First-principles data

According to PBEsol, Mn₄FeAl₅ (P4/mmm, no. 123) has a lattice constant a of 2.783 Å and a lattice constant c of 16.05 Å.
According to r2SCAN, Sb_Se (next to 4 Cd) in MgCd₄Se₅ (I4̄, no. 82) (1 in 15) has a lattice constant a of 9.751 Å, a lattice constant c of 6.036 Å, an average of the 4 shortest interatomic distances from the doping site of 2.786 Å and a relative change in volume per atom of 1.408 %.